DFT results

a free-standing (100) film of 6 cation layers cut from antipolar orthorhombic (Pbca) ZrO2, indexed on a 10.1 × 5.3 × 5.1 Å cell, with 1 × (O replaced by 2 Cl) on each face per 27 Å² cell by r2SCAN+rVV10 (remark: not checked against measurements) → ECN of cation layer 1 from each surface, averaged over the two sides 6.2, ECN of cation layer 2 from each surface, averaged over the two sides 6.8, ECN of cation layer 3 from each surface, averaged over the two sides 6.8
slab model of the tetragonal HfO2 (100) surface (P42/nmc, free-standing, 8 cation layers), indexed on a 3.6 × 3.6 × 5.2 Å cell, with 4 H2O taken up on each face per 37 Å² cell by r2SCAN+rVV10 (remark: not checked against measurements; it may have no barrier to the lower form; some molecules are loosely bound and turn easily; sensitive to the arrangement of H; only metastable) → layer-resolved ECoN, cation layer 1 from the higher-E_vac surface 6.6, layer-resolved ECoN, cation layer 2 from the higher-E_vac surface 7.0, layer-resolved ECoN, cation layer 3 from the higher-E_vac surface 7.0, layer-resolved ECoN, cation layer 4 from the higher-E_vac surface 6.7, layer-resolved ECoN, cation layer 5 from the higher-E_vac surface 6.9, layer-resolved ECoN, cation layer 6 from the higher-E_vac surface 6.6
unsupported 8-cation-layer (001) slab cleaved from ferroelectric o-Hf0.5Zr0.5O2 (Pca21), polar axis c, Hf and Zr in alternate planes, with 1 × (F⁻ added on the positive face and O replaced by F on the negative face) per 26 Å² cell by r2SCAN+rVV10 (remark: not checked against measurements) → effective co-ordination number of cation layer 1, counting inwards from the face with positive bound polarisation charge 5.3, effective co-ordination number of cation layer 2, counting inwards from the face with positive bound polarisation charge 6.9, effective co-ordination number of cation layer 3, counting inwards from the face with positive bound polarisation charge 6.8, effective co-ordination number of cation layer 4, counting inwards from the face with positive bound polarisation charge 6.8, effective co-ordination number of cation layer 5, counting inwards from the face with positive bound polarisation charge 6.8, effective co-ordination number of cation layer 6, counting inwards from the face with positive bound polarisation charge 6.8